First-principles data

Within r2SCAN with spin–orbit coupling, free holes in rock-salt scandium phosphide (Fm3̄m) (remark: The undoped crystal's own electrons and holes change the coefficient by 10 μV/K or more up to 10²¹ per cm³ at 300 K, up to 10²¹ at 600 K and up to 10²¹ at 900 K, and the second set's often at heavier doping and lower temperature too. Those values, of which some even have their sign reversed, hang on the overlap, and on giving electrons and holes the same relaxation time. r2SCAN can close a real gap. HSE06 gives these bands no gap) is found to have a Seebeck coefficient at 900 K (doping 1e+18 per cm³) of -11 μV/K, a Seebeck coefficient at 900 K (doping 1e+19 per cm³) of -11 μV/K, a Seebeck coefficient at 900 K (doping 1e+20 per cm³) of -10 μV/K and a Seebeck coefficient at 900 K (doping 1e+21 per cm³) of 1 μV/K.
Within DFT (r2SCAN), tetragonal PdSrF₄ (I4/mcm) (calculated at 600 K) is found to have a lattice thermal conductivity within one 100 nm grain (a) of 1.9 W/(m K), a lattice thermal conductivity within one 100 nm grain (b) of 1.9 W/(m K) and a lattice thermal conductivity within one 100 nm grain (c) of 2.5 W/(m K).